{"compound": "Mo₃S₂Se₄", "system": "arsenic substitutional on sulfur (As_S) (site 2 of 2) in a sheet, with 16.7% arsenic", "method": "DFT-HSE06", "remark": "doubtful", "EA [eV]": 5.24}
{"compound": "GeHgSe", "space_group": "Pmn2₁", "method": "PBEsol+D3(BJ)", "remark": "doubtful: it includes the strain energy of another functional's geometry", "heat of formation [eV atom⁻¹]": -0.08}
{"compound": "In₂Ti₃", "system": "(101̄1)-cut slab, ~8 Å slab cut parallel to {411} of the cubic parent structure, with Al occupying the outermost In sites", "method": "DFT (LDA)", "calculated band-gap energy [eV]": 0.00}
{"compound": "F₃Nb₂O₂", "space_group": "C2/c", "system": "(001) surface plane, 8.1 Å thin film", "method": "DFT-r2SCAN", "surface energy σ [J/m^2]": 1.13}
{"compound": "N₆ScY₅", "space_group": "C2/m", "system": "(010) surface plane, 15.3 Å thin film", "method": "HISS", "ionization potential [eV]": 3.14}
{"compound": "In3AlN2As2", "space_group": "Pm", "method": "DFT (LDA)", "electronic DOS in a window of about ±0.4 eV centered on the Fermi energy [states/eV per atom]": 0.124}
{"compound": "ordered Hf₂Se₀.₅S₀.₅", "space_group": "P6̄m2", "system": "phosphorus substitutional on sulfur (P_S), on 1 of 4 sublattice sites", "method": "DFT-r2SCAN", "lattice parameter along the a axis [angstrom]": 3.422, "length of lattice vector c [angstrom]": 11.96, "average of the 6 shortest interatomic distances from the doping site [angstrom]": 2.631, "volume change per atom [%]": 0.529}
{"compound": "Pb4SSe2Te", "space_group": "Cmmm", "system": "neutral O interstitial, 32-atom cell", "method": "DFT-HSE06", "calculated width of the largest electronic gap close to EF [eV]": 0.771, "calculated energy gap between occupied and unoccupied states [eV]": 0.771}
{"compound": "Al₂As₄SiZn", "space_group": "I4̄2m", "method": "DFT-PBEsol", "electron effective mass [m_e]": 0.37}
{"compound": "Y2C3N6", "space_group": "C2/m", "method": "DFT-PBEsol", "shear modulus (VRH average) [GPa]": 45.37, "E_VRH [GPa]": 119.5, "νH": 0.317}
{"compound": "CuNbO₃", "space_group": "P1̄", "system": "(010) surface plane, 13.5 Å thin film", "method": "DFT-HSE06", "ionization potential [eV]": 6.04}
{"compound": "hexagonal Fe₃Ge", "system": "nickel substitutional on iron (Ni_Fe), with 8.33% nickel", "method": "MS0", "electronic DOS in a window of about ±0.4 eV centered on the Fermi energy [states/eV per atom]": 0.573, "DOS spin polarization near EF [%]": -10.36, "M_tot per cell [Bohr magnetons]": 26.36, "largest local magnetic moment (spin contribution) [Bohr magnetons]": 2.530}